Computed values

Crystal; Symmetry; System; Method; Remark; Change in relaxed ideal work of fracture per V atom (energy at the new surface minus that in the bulk, negative if embrittling) [eV]; Relative change in relaxed cleavage energy compared with the pristine crystal [%]; Griffith work of fracture after relaxation (both fracture surfaces together) [J/m²]
tetragonal MoSi2 (molybdenum disilicide); I4/mmm; (001) cleavage through a layer of substitutional V on Mo sites, C11b, V areal density 2.44 atoms/nm², i.e. 1 per 4 primitive cells of the cleavage plane, no net charge, cleavage between layers separated by 1.33 Å, symmetric Si termination; r2SCAN+rVV10 on r2SCAN geometries; not checked against measurements; -0.23; -1.6; 5.39